Formula, Symmetry, Case, Method, D(E) averaged from about 0.4 eV below to about 0.4 eV above EF [states/eV per atom]
hexagonal MgPtHgSi, "P6_3mc, hexagonal", "silver substituting for mercury, 1 in 8", r²SCAN, 0.312